Simulation summary

Q: What does DFT (PBEsol) give for Au7CdInGa2 (space group C2) (remark: doubtful: the cell and its end members may not have kept one structure)?
A: The formation energy referenced to the C2/m phases of Au7In2Ga2 and Au7Cd2Ga2 is 2.046 meV per atom.